Relaxed structures from a DFT study of the aqueous cleavage of the Si-N bond of SiCl(OH)2-NHSiH3 (a cluster model of nitride with leftover Cl) by H3PO4; 3 further explicit waters

They can include metastable forms and fragments. Learned potentials proposed many of the starting structures.

An intermediate (1 Cl, 15 H, 1 N, 9 O, 1 P and 2 Si atoms, singlet), relaxed in B3LYP-D4 in a continuum of water:
29
pbc="F F F"
O 1.175 -0.537 -1.585
Si 0.047 0.673 -1.343
O 0.61 2.24 -1.274
Cl -0.166 0.868 -3.701
N -1.633 0.295 -1.208
Si -2.624 0.66 0.188
O 1.943 1.05 2.205
P 1.168 -0.07 1.478
O 0.423 -0.832 2.578
O 2.158 -1.042 0.747
O 0.229 0.519 0.427
O 2.324 3.046 0.707
O -1.407 -2.615 -0.728
O -0.842 -2.842 1.89
H 1.417 -0.736 -2.502
H 0.651 2.697 -2.127
H -2.144 0.326 -2.09
H -4.029 0.642 -0.29
H -2.473 -0.356 1.254
H -2.333 1.996 0.763
H 2.158 1.888 1.614
H -0.114 -1.718 2.283
H 1.989 -1.03 -0.245
H 1.741 2.83 -0.065
H 3.226 3.086 0.351
H -0.677 -2.953 -1.269
H -1.478 -1.664 -0.97
H -1.037 -2.776 0.911
H -0.305 -3.643 2
